First-principles data

| Formula | Symmetry | Case | Theory | Result |
|---|---|---|---|---|
| Cd2 Cl2 F4 Li1 Tl1 | I4mm, tetragonal | at a pressure of 1 GPa | RS-DDH+SOC | computed band gap 4.88 eV |
| Ba1 Br1 Lu1 O6 | P312, trigonal | - | r2SCAN+D3(BJ)-ATM | volume 15.6 Å³/atom |